We ran GGA-PBE on the (11-20) surface of CoAgAs2 (space group P-3m1) (5.7 Å film) and found that its average nearest-neighbor distance ⟨dNN⟩ is 2.426 Å, its film thickness (nucleus to nucleus) is 4.038 Å and its shortest interatomic distance is 2.296 Å.
When a CoMnB₄(110) slab (space group Pmm2) (film 4.7 angstroms in thickness) is calculated with GGA-PBEsol, the average nearest-neighbor distance ⟨dNN⟩ is 1.768 Å, the film thickness (nucleus to nucleus) is 3.029 Å and the shortest interatomic distance is 1.655 Å.
When the (100) surface of CdZnF4 (space group Cmmm) (13.9 Å film) is calculated with GGA-PBEsol, the average nearest-neighbor distance ⟨dNN⟩ is 2.049 Å, the film thickness (nucleus to nucleus) is 13.48 Å and the shortest interatomic distance is 1.957 Å.
When an In₃Ga₂As₅(112̄0) slab (space group R3m) (film 4.2 angstroms in thickness) is calculated with r²SCAN, the average nearest-neighbor distance ⟨dNN⟩ is 2.477 Å, the film thickness (nucleus to nucleus) is 2.817 Å and the shortest interatomic distance is 2.392 Å.
When an Al₃GaP₂Sb₂(112̄0) slab (space group R3m) (film 4.2 angstroms in thickness) is calculated with GGA-PBE, the average nearest-neighbor distance ⟨dNN⟩ is 2.437 Å, the film thickness (nucleus to nucleus) is 3.043 Å and the shortest interatomic distance is 2.304 Å.
We ran GGA-PBE on a thin film exposing the (0001) face of K (~8 Å thick, outermost K replaced by Cs) and found that its average nearest-neighbor distance ⟨dNN⟩ is 4.675 Å and its thickness excluding van der Waals radii is 4.703 Å.
When a NbHfCN(112̄0) slab (space group R3m) (film 6.3 angstroms in thickness) is calculated with GGA-PBEsol, the average nearest-neighbor distance ⟨dNN⟩ is 2.111 Å, the film thickness (nucleus to nucleus) is 4.761 Å and the shortest interatomic distance is 2.063 Å.
When a NbScO₄(100) slab (space group Pmn2₁) (film 5.1 angstroms in thickness) is calculated with GGA-PBEsol, the average nearest-neighbor distance ⟨dNN⟩ is 1.912 Å, the film thickness (nucleus to nucleus) is 5.709 Å and the shortest interatomic distance is 1.726 Å.
We ran r²SCAN on a Li₂O(111) slab (space group Fm3̄m) (film 13.2 angstroms in thickness) and found that its average nearest-neighbor distance ⟨dNN⟩ is 1.964 Å, its film thickness (nucleus to nucleus) is 11.74 Å and its shortest interatomic distance is 1.957 Å.
When a cubic InP(110) slab (space group F4̄3m) (film 8.3 angstroms in thickness) is calculated with GGA-PBEsol, the average nearest-neighbor distance ⟨dNN⟩ is 2.522 Å, the film thickness (nucleus to nucleus) is 6.728 Å and the shortest interatomic distance is 2.511 Å.
We ran GGA-PBE on a TiLuO₃Cl(100) slab (space group C2/m) (film 14.3 angstroms in thickness) and found that its average nearest-neighbor distance ⟨dNN⟩ is 2.043 Å, its film thickness (nucleus to nucleus) is 14.72 Å and its shortest interatomic distance is 1.772 Å.
We ran GGA-PBEsol on an In₂CTe(112̄0) slab (space group R3m) (film 7.9 angstroms in thickness) and found that its average nearest-neighbor distance ⟨dNN⟩ is 2.319 Å, its film thickness (nucleus to nucleus) is 6.866 Å and its shortest interatomic distance is 2.109 Å.
When the (001) surface of Ta2NbC3 (space group Immm) (14.1 Å film) is calculated with GGA-PBEsol, the average nearest-neighbor distance ⟨dNN⟩ is 2.175 Å, the film thickness (nucleus to nucleus) is 12.62 Å and the shortest interatomic distance is 2.080 Å.
When a hexagonal close-packed Ru(0001) slab (film 10.6 angstroms in thickness) is calculated with GGA-PBEsol, the average nearest-neighbor distance ⟨dNN⟩ is 2.585 Å, the film thickness (nucleus to nucleus) is 8.363 Å and the shortest interatomic distance is 2.571 Å.
When a BiGd₂O₂(101) slab (space group I4/mmm) (film 3.7 angstroms in thickness) is calculated with GGA-PBEsol, the average nearest-neighbor distance ⟨dNN⟩ is 2.361 Å, the film thickness (nucleus to nucleus) is 2.046 Å and the shortest interatomic distance is 2.150 Å.
When a RuMoGe₂(100) slab (space group P2₁) (film 4.9 angstroms in thickness) is calculated with GGA-PBEsol, the average nearest-neighbor distance ⟨dNN⟩ is 2.372 Å, the film thickness (nucleus to nucleus) is 3.706 Å and the shortest interatomic distance is 2.277 Å.